Simulation summary

* an uncharged 180° domain wall in an SnS-type monolayer of Pb2STe (Pb and S above, Pb and Te below), started between two rows, two walls per 6 cells: DFT-PBEsol (remark: not checked against measurements; the wall may be at a saddle, and functionals differ widely) DW energy EDW (negative if the striped state is preferred) 14.97 meV/Å, maximum polar displacement within a domain as a fraction of the single-domain value 1.02
* uncharged 180° domain wall in an SnS-type monolayer of Pb2SeTe (Pb and Se above, Pb and Te below), two domain walls in 6 unit cells, started at a row with the metal on top: r2SCAN+rVV10 (remark: not checked against measurements; the wall may be at a saddle, and functionals differ widely) DW energy EDW (negative if the striped state is preferred) 6.95 meV/Å, maximum polar displacement within a domain as a fraction of the single-domain value 0.68
* uncharged 180° domain wall in an SnS-type monolayer of SiSe, two domain walls in 10 unit cells, started at a row with the metal on top: DFT-PBEsol (remark: not checked against measurements; the gap closes, so it's sensitive to the k-mesh; the wall may be at a saddle, and functionals differ widely) DW energy EDW (negative if the striped state is preferred) 59.63 meV/Å
* uncharged 180° domain wall in an SnS-type monolayer of SiTe, two domain walls in 6 unit cells, started at a row with the metal on top: r2SCAN+rVV10 (remark: not checked against measurements; the gap closes, so it's sensitive to the k-mesh; the wall may be at a saddle, and functionals differ widely) DW energy EDW (negative if the striped state is preferred) 95.59 meV/Å
* an uncharged 180° domain wall in an SnS-type monolayer of Sn2STe (Sn and S above, Sn and Te below), started on a row with a lower metal, two walls per 6 cells: DFT (LDA) (remark: not checked against measurements; the wall may be at a saddle, and functionals differ widely) DW energy EDW (negative if the striped state is preferred) 25.70 meV/Å, maximum polar displacement within a domain as a fraction of the single-domain value 0.96
* uncharged 180° domain wall in an SnS-type monolayer of Ge2SSe (Ge and S above, Ge and Se below), started on a row with a lower metal, two walls per 6 cells: r2SCAN+rVV10 (remark: not checked against measurements; the wall may be at a saddle, and functionals differ widely) DW energy EDW (negative if the striped state is preferred) 193.74 meV/Å, maximum polar displacement within a domain as a fraction of the single-domain value 1.04